Na$_3$IO$_4$ (Pmn2$_1$) by DFT-r2SCAN -> valence-band separation E$_{v1}$ − E$_{v2}$ 0.00 eV
K$_2$Ag$_2$SrCl$_6$ (C2/m) by r2SCAN+rVV10 -> valence-band separation E$_{v1}$ − E$_{v2}$ 0.09 eV
C$_8$H$_{12}$ClNO$_6$ (P-1) by r2SCAN+rVV10 -> valence-band separation E$_{v1}$ − E$_{v2}$ 0.00 eV
AlAsBr$_6$ (C2/m) by r2SCAN+rVV10 -> valence-band separation E$_{v1}$ − E$_{v2}$ 0.00 eV